* Fe12Mn3Ni (Pm-3m): r2SCAN magnetic moment per atom 2.76 μ_B/atom
* Ag2VGaO4 (C2/m): PBEsol magnetic moment per atom 0.00 μ_B/atom
* FeSi-type CrGe: HSE06 (remark: doubtful: the cell isn't fully relaxed) magnetic moment per atom 1.51 μ_B/atom
* VMn2Si (P4/mmm): LDA magnetic moment per atom 0.08 μ_B/atom
* C16H28CuN2O2 (C2/c), -0.75% biaxial strain in the (100) plane: r2SCAN+D4 magnetic moment per atom 0.02 μ_B/atom
* CoRu (P-3m1), on the lattice of CoFe: PBEsol (remark: doubtful) magnetic moment per atom 0.59 μ_B/atom
* FeCoAl4O8 (F-43m): HSE06 (remark: not the ground state) magnetic moment per atom 0.50 μ_B/atom
* Mn4AuSn5 (P4/mmm): BEEF-vdW magnetic moment per atom 1.09 μ_B/atom
* RaCrS2 (P4/nmm), +4.5% biaxial strain in the (001) plane, other dimensions held: LDA magnetic moment per atom 0.99 μ_B/atom
* Pd9Ni2Au (P4/mmm): LDA magnetic moment per atom 0.22 μ_B/atom
* MnPt3Ni4 (P4/mmm), +0.5% biaxial strain in the (001) plane: PBEsol (remark: not the ground state) magnetic moment per atom 0.81 μ_B/atom
* Ag2CoSiTe4 (I-42m): HSE06 magnetic moment per atom 0.37 μ_B/atom
* Mn2Co3Ni5 (P4/mmm), on the lattice of Mn2Pt3Ni5: r2SCAN magnetic moment per atom 1.72 μ_B/atom
* KMnVF6 (P312): SCAN0 magnetic moment per atom 0.78 μ_B/atom
* Co (Fm-3m), spins up-up-down-down: WC magnetic moment per atom 0.00 μ_B/atom; vs measured: Co (fcc, Fm-3m): saturation moment per atom 1.7 μB (bulk phase value)
* VAu3 (Pm-3m): r2SCAN magnetic moment per atom 0.89 μ_B/atom